Computed values

Q: What does r2SCAN give for near-interfacial H_i defect in an a-HfO2/a-Al2O3 stack (z = 2.3 Å into a-HfO2 (z = 0 at interface 2), nearest bonded atoms 1 O at q = +1 and 2 Hf at q = -1, εF = ε_VBM of a-HfO2, μ set by molecular H2) (remark: one site in one model; not checked against measurements)?
A: The ΔEf, charge state +1 is -2.63 eV.

Q: What does r²SCAN+rVV10//rev-vdW-DF2 give for NH2NH adsorbed on Cl-precovered Mo(110) with 8.9 Cl atoms per nm² (slab cell with a surface area of 1.12 nm²) (remark: the same calculation in rev-vdW-DF2 missed its lab check on clean surfaces; the layer rearranges into a higher form than its reference, and a lower one may exist)?
A: The ΔEf [NH3(g)/H2(g) reference] is 1.19 eV and the coverage-induced change in adsorption energy from the clean surface (positive if weaker) is 1.54 eV.

Task: estimate the rev-vdW-DF2 result for Pt(CH3)2 adsorbed on the Pt (111) facet (remark: this method missed its lab check).
Answer: formation energy w.r.t. Pt(s) + CH4(g) + H2(g) 1.35 eV

Task: estimate the r2SCAN result for N on O's site in amorphous In-Ga-Zn oxide (In:Ga:Zn = 10:1:1) (at an O site originally bonded to Ga at 1.83 Å, Zn at 1.94 Å, In at 2.13 Å, Fermi level at the conduction band minimum, against ½N2 and ½O2) (remark: a learned potential made the glass; not checked against measurements, and a related check on crystals missed; a single hole may be bound too weakly; one site in one model; may include the glass's own relaxation).
Answer: ΔEf (charge 0) 4.59 eV